BaTiAs2O8 [C2/m, monoclinic]
functional: r2SCAN
wavenumber of the most intense infrared band: 735 cm^-1
integrated intensity of the strongest infrared absorption band: 2383 km/mol
sum of infrared (IR) band intensities: 12194 km/mol
highest LO frequency of the IR-active modes: 962 cm^-1

CrCo2S4 [Imma, orthorhombic]
functional: r2SCAN and HSE06
wavenumber of the most intense infrared band: 383 cm^-1
integrated intensity of the strongest infrared absorption band: 322 km/mol
sum of infrared (IR) band intensities: 1391 km/mol
highest LO frequency of the IR-active modes: 405 cm^-1